Calculated properties

Crystal	Symmetry	Case	Method	Remark	Result	expt.
B4SbP3	P-43m	neutral P vacancy (V_{P}), supercell size: 32 atoms, reference: pure elements	PBE+D3	doubtful: it includes the strain energy of another functional's geometry	formation energy 5.43 eV	-
Li3YBi2	P-3m1	-	PBE	-	lattice constant a 4.657 Å; lattice constant c 7.290 Å; density 6.400 g/cm³; mean distance to the nearest neighbour 2.883 Å; shortest distance between two atoms 2.790 Å	-
Mn-Ir compound Mn3Ir	P6_3/mmc	-	PBE	doubtful: it includes the strain energy of another functional's geometry	formation energy -0.11 eV per atom	-
columbium (110) surface	-	thickness t = 14.0 Å	WC	-	density of states within about 0.2 eV of the Fermi level 1.434 states/eV per atom	-
nickel monoaluminide (110) surface	P2_13	thickness t = 9.8 Å	PBE	-	surface energy 2.08 J/m²	-
L12 LaPb3	Pm-3m	(111) surface, 8.6 Å film	revPBE	doubtful	density of states within about 0.2 eV of the Fermi level 0.517 states/eV per atom	-
CdSn5S6 (cadmium tin sulfide)	Pm	neutral Sn vacancy (V_{Sn}) (site 4 of 5), simulation box of 24 atoms	optB86b-vdW	-	calculated widest gap near the Fermi level 0.332 eV; calculated gap between filled and empty levels 0.000 eV	-
alpha-CV2 (010) surface	-	thickness t = 5.7 Å	PBEsol	-	mean distance to the nearest neighbour 1.941 Å; distance between the film's outermost nuclei 4.125 Å; shortest distance between two atoms 1.910 Å	-
GeSi3 (100) surface	Fmm2	11.7 Å film with H-terminated surfaces	PBEsol	-	calculated smallest direct gap 0.845 eV	-
wurtzite MgO	P63mc	(10-10) surface, 5.7 Å film	LDA	-	electron affinity 2.77 eV	MgO (Fm-3m): electron affinity 1.2 eV
Ta-Nb-Ir compound Ta2NbIr	Fm-3m	-	PBEsol	-	density of states within about 0.2 eV of the Fermi level 0.450 states/eV per atom; mean Fermi velocity 3.561 10⁵ m/s	-
MoAsF	R3m	-	PBE+D3(BJ)	-	lattice constant a 3.031 Å; lattice constant c 18.05 Å; density 6.586 g/cm³; mean distance to the nearest neighbour 2.306 Å; mean spacing of the layers 6.017 Å	-
beta-elemental tin (100) surface	I4_1/amd	thickness t = 11.7 Å	LDA	-	work function 4.37 eV	work function 4.4 eV ((100) face)
L12 MnPt3 (111) surface	Pm-3m	thickness t = 6.7 Å	PBE	-	work function 5.25 eV	-
Zr2TaTiSi8 (zirconium tantalum titanium silicide)	C222	-	PET-OMat-S (machine-learned potential)	-	shear modulus (Hill average) 100.8 GPa; Young's modulus (Hill average) 242.4 GPa; highest zone-centre vibration of the computed cell 396.1 cm⁻¹; energy of mixing from ZrTiSi4 and ZrTaSi4 in the F222 structure -2.345 meV/atom; Poisson's ratio (Hill average) 0.202; longitudinal speed of sound in a polycrystal 6.910 km/s	-
WMo2S6	Cm	-	LDA	-	calculated smallest direct gap 1.297 eV	-
Al2PAs (100) surface	Pmn2_1	thickness t = 9.9 Å	WC	-	electron affinity 4.66 eV	-
ditantalum pentoxide (010) surface	Cmmm	thickness t = 6.5 Å	PBEsol	-	ionization energy 5.65 eV	-
Pt3Au	C2/c	(001) surface, 9.1 Å film	PBE	doubtful	density of states within about 0.2 eV of the Fermi level 1.270 states/eV per atom	-
InVC2 (indium vanadium carbide)	P6_3mc	(10-10) surface, thickness t = 11.8 Å	optB88-vdW	doubtful: it includes the strain energy of another functional's geometry	surface energy 1.71 J/m²	-
B27 titanium monosilicide (010) surface	-	thickness t = 7.2 Å	PBEsol	-	density of states within about 0.2 eV of the Fermi level 0.699 states/eV per atom	-
Zr3CN2	I4/mmm	O substituting for N, 10% O	r²SCAN	-	lattice constant a 3.271 Å; lattice constant c 13.94 Å; mean distance from the doped site to its 6 nearest neighbours 2.398 Å; change in volume per atom 0.104 %	-
hcp Ag	P63/mmc	(0001) surface, 4.8 Å film	PBE	-	work function 4.55 eV	Ag (Fm-3m): work function 4.3 eV (bulk)
Zr2VN3 (zirconium vanadium nitride)	P-3m1	Sn substituting for Zr (Sn_{Zr}), 25% Sn substitution	PBEsol	doubtful	mean distance from the doped site to its 6 nearest neighbours 2.949 Å; change in volume per atom 11.73 %	-
SnGeSb4Te8	R-3m	-	rev-vdW-DF2	-	formation energy -0.15 eV per atom	-
Hf2CN	P-3m1	(10-10) surface, 5.5 Å film	r²SCAN+SOC	doubtful: it includes the strain energy of another functional's geometry	surface energy 2.62 J/m²	-
NaCl-type calcium monoselenide (110) surface	-	thickness t = 8.3 Å	PBEsol	-	ionization energy 4.48 eV	-
InAlAsBi	Pmm2	neutral Bi-on-Al antisite, 32-atom cell	PBEsol	-	calculated gap between filled and empty levels 0.000 eV	-
PdCd3	Pm-3m	Co substituting for Pd, 1 in 8	PBEsol	doubtful	net spin moment of the cell 0.618 μB; largest spin moment on one atom 0.770 μB	-
Co-Cu-Sn compound CoCuSn	P6_3/mmc	(11-20) surface, thickness t = 6.4 Å	PBEsol	-	density of states within about 0.2 eV of the Fermi level 1.146 states/eV per atom	-
Si2C3	I-4m2	B substituting for C (B_{C}) (site 4 of 4), 1/30 substitution	PBE	-	lattice constant a 2.987 Å; lattice constant c 21.57 Å; mean distance from the doped site to its 4 nearest neighbours 1.909 Å; change in volume per atom 0.815 %	-
dhcp cobalt metal (0001) surface	-	thickness t = 13.9 Å	r²SCAN	-	magnetic moment 1.76 μB per atom	-